Calculated properties

HSE06-D3(BJ)//r2SCAN+rVV10 with a ωB97M-V cluster correction gives the etch step (*CH2)SiF3 + HF(g) + H2O(g) → *CH3 + H2O(g) + SiF4(g) (HF breaking the last Si-C back bond, with H2O as the proton's relay) on hydroxylated α-cristobalite SiO2(101) (4.9 OH/nm², single silanols) (cell area 1.63 nm²) (remark: not checked against measurements) an energy change on co-adsorbing the two unreacted molecules (negative means bound) of -1.33 eV, an energy of the separated products relative to the separated reactants of -1.00 eV, a ΔE_rxn from isolated reactants to adsorbed products (before desorption) of -1.68 eV and a ΔE for desorbing both volatile reaction products of 0.67 eV.